Simulation summary

We ran GAM on Cu4Zn2SiGeSe6Te2 (space group Pm) (+5.4% shear strain between [010] and [100]) and found that its energy relative to the unstrained cell is 6.008 meV/atom and its shear stress is 1.427 GPa.